Computed values

1. Zr₂CSi [#59]: DFT-PBE average volume per atom 16 Å³/atom
2. InGaSbAs [#8]: DFT (LDA) average volume per atom 28 Å³/atom
3. GaBP₂ [#160]: rSCAN average volume per atom 16 Å³/atom
4. MgSnSeTe [#46]: DFT (LDA) average volume per atom 26 Å³/atom
5. ordered CdS₀.₅Se₀.₅ [#156], +1.5% uniaxial deformation along [0001]: DFT-PBEsol average volume per atom 26 Å³/atom
6. Ni₄Bi₃Sb [#187], -3% uniaxial deformation along [11̄00]: PET-MAD-S 1.6 (machine-learned potential) average volume per atom 19 Å³/atom
7. ordered Hf₀.₇₅Zr₀.₂₅Se₂ [#38], -1% biaxial strain parallel to (001): DFT-PBEsol average volume per atom 23 Å³/atom
8. SnGe₂SiO₈ [#12], +0.5% biaxial strain parallel to (001): DFT-PBEsol average volume per atom 10 Å³/atom
9. VOSe [#65]: DFT-PBEsol average volume per atom 14 Å³/atom
10. ordered AlP₀.₅As₀.₅ [#8]: rSCAN average volume per atom 22 Å³/atom
11. La₂TiGaO₆ [#123], under 20 GPa: CHGNet 0.3.0 (machine-learned potential) average volume per atom 11 Å³/atom
12. Co₂PdNi₂ [#166], under 5 GPa: DFT-PBEsol average volume per atom 11 Å³/atom
13. MnFe₅ [#164], +0.75% biaxial strain parallel to (0001): MEAM (force field) average volume per atom 12 Å³/atom
14. Sr₆CN₂Te [#123]: PET-OMAD-S (machine-learned potential) average volume per atom 25 Å³/atom
15. PtCoCuAl [#99]: PET-OMat-S (machine-learned potential) average volume per atom 13 Å³/atom
16. SbTiNbO₆ [#2], +1% biaxial strain parallel to (001): PET-MAD-S 1.6 (machine-learned potential) average volume per atom 12 Å³/atom